First-principles data

Calculations on TmAgSe$_{2}$ [P$\bar{4}$2$_{1}$m, #113] with DFT-PBEsol yield a heat of formation of -1.09 eV/atom.

With hybrid DFT (HSE06), we obtain for Co$_{4}$Pd$_{3}$Ni$_{3}$ [P3m1, #156] a calculated bandgap of 0.00 eV.

With DFT-PBEsol, we obtain for Y4SnSbS2 [#10] (-1.6% biaxial strain parallel to (010)) an average DOS within approximately ±0.2 eV of the Fermi level of 0.397 states/eV per atom, a strain-induced change in total energy of 4.606 meV per atom and an average in-plane stress (σ$_{xx}$ + σ$_{yy}$)/2 (tensile > 0) of -2.025 GPa.

Calculations on Sb3InTe6 [R3m] with rev-vdW-DF2 yield an average volume per atom of 32.2 Å³/atom.

With DFT (r2SCAN), we obtain for Mg$_{2}$NCl [P$\bar{6}$m2, #187] an average DOS within approximately ±0.4 eV of the Fermi level of 0.711 states/eV per atom.

With rVV10, we obtain for TiWS2Se2 [P-3m1] a c$_{33}$ of 56.49 GPa, a c$_{44}$ of 17.49 GPa and a Voigt-Reuss-Hill Poisson ratio ν$_{VRH}$ of 0.227.

Calculations on Tl$_{2}$TeCl$_{4}$I$_{2}$ [I4/m, #87] with DFT (r2SCAN) yield a Debye temperature Θ$_{D}$ from the average sound velocity of 115.8 K.

Calculations on NpNi$_{2}$Pb$_{2}$ [I4/mmm, #139] with DFT-PBEsol yield a density of 12.39 g/cm^3, an average nearest-neighbor distance of 2.699 angstrom, an a-axis length of 4.400 angstrom, a c of 10.64 angstrom and a mean distance d$_{avg}$ of the 5 nearest atoms from the Pb site of 2.589 angstrom.